{"formula": "ordered InSe₀.₇₅S₀.₂₅", "sg": "P3m1", "case": "-1.5% equibiaxial strain in (0001)", "xc": "PBE+D3(BJ)", "electron effective mass [m0]": 0.11}
{"formula": "SnSi₅C₆", "sg": "P3m1", "case": "at 1.5 gigapascals", "xc": "DFT (PBEsol)", "electron effective mass [m0]": 0.41}
{"formula": "YScAl₂N₄", "sg": "Pmm2", "case": "uniaxial strain ε = -3% along [100]", "xc": "r²SCAN+rVV10", "electron effective mass [m0]": 0.36}
{"formula": "Au₂BiInO₄", "sg": "P3̄m1", "xc": "vdW-DF-cx", "remark": "doubtful: the gap is so narrow that the bands may be inverted", "electron effective mass [m0]": 0.43}
{"formula": "In2Ga2SSe3", "sg": "P3m1", "case": "-2% biaxial strain in the (0001) plane", "xc": "SCAN", "electron effective mass [m0]": 0.16}
{"formula": "BaSrZrPbO₆", "sg": "Pmm2", "xc": "DFT (PBE)", "electron effective mass [m0]": 0.34}
{"formula": "Li₂TaNbO₆", "sg": "R3", "case": "uniaxial strain ε = +1% along [0001]", "xc": "DFT (PBEsol)", "electron effective mass [m0]": 1.21}
{"formula": "GaAlB₂N₄", "sg": "Amm2", "case": "uniaxial strain ε = -1% along [100]", "xc": "DFT-LDA", "electron effective mass [m0]": 0.48}
{"formula": "rutile TiO2", "sg": "P42/mnm", "xc": "DFT (PBE)", "remark": "doubtful", "electron effective mass [m0]": 0.81, "measured": "TiO2 (anatase, I41/amd): electron mass 1 m_e (smallest effective mass, slightly oxygen-deficient)"}
{"formula": "Ba₂YTaF₁₂", "sg": "C222", "xc": "DFT-LDA", "remark": "doubtful", "electron effective mass [m0]": 5.55}
{"formula": "lanthanum scandium oxide (LaScO₃)", "sg": "P3m1", "xc": "DFT (PBE)", "electron effective mass [m0]": 1.04}
{"formula": "ordered Cd₀.₇₅Zn₀.₂₅S", "sg": "Pm", "case": "lattice parameters set to Cd₃ZnSe₄ values", "xc": "r2SCAN meta-GGA", "electron effective mass [m0]": 0.15}
{"formula": "Hf3ZrO8", "sg": "P-4m2", "case": "-0.8% biaxial strain in the (100) plane", "xc": "BLYP", "electron effective mass [m0]": 0.95}
{"formula": "Y2Zr2O7", "sg": "Fd-3m", "case": "-2.4% biaxial strain in the (001) plane, other dimensions held", "xc": "DFT (PBEsol)", "electron effective mass [m0]": 0.71}
{"formula": "Sr2LaTaO6", "sg": "Pmm2", "xc": "DFT (PBE)", "electron effective mass [m0]": 0.53}
{"formula": "InB3N4", "sg": "P-43m", "xc": "RPBE", "electron effective mass [m0]": 0.89}
{"formula": "GeSi5C6", "sg": "P31m", "case": "+0.5% biaxial strain in the (10-10) plane", "xc": "GFN1-xTB (tight binding)", "electron effective mass [m0]": 0.52}
{"formula": "YScGaN₃", "sg": "Imm2", "case": "at 5 gigapascals", "xc": "DFT-LDA", "electron effective mass [m0]": 0.33}
{"formula": "WMoS₂Se₂", "sg": "Pm", "case": "-1.5% equibiaxial strain in (001)", "xc": "PBE+D3(BJ)", "remark": "doubtful", "electron effective mass [m0]": 0.50}
{"formula": "zirconium orthosilicate (ZrSiO₄)", "sg": "C2", "xc": "PBE+U", "remark": "doubtful", "electron effective mass [m0]": 4.96}
{"formula": "PbSrHf2O6", "sg": "I-42m", "xc": "DFT (PBE)", "remark": "doubtful", "electron effective mass [m0]": 0.47}
{"formula": "HfZrSn₂Se₈", "case": "isolated sheet, lattice parameters set to HfZrSn₂S₈ values", "xc": "DFT-LDA", "electron effective mass [m0]": 0.45}
{"formula": "thallium(I) hexafluoroarsenate (TlAsF₆)", "sg": "R3̄", "xc": "r2SCAN meta-GGA", "remark": "doubtful", "electron effective mass [m0]": 0.88}
{"formula": "Na₄SiCO₆", "sg": "C2", "xc": "WC", "electron effective mass [m0]": 0.56}